Calculations on a Mn-on-C substitution in 3C-SiC (#216) (charge +2, 3 unpaired electrons, Mn relaxed off the site, like an interstitial beside a vacancy) with r2SCAN yield a displacement of Mn from the lattice site of 1.45 Å.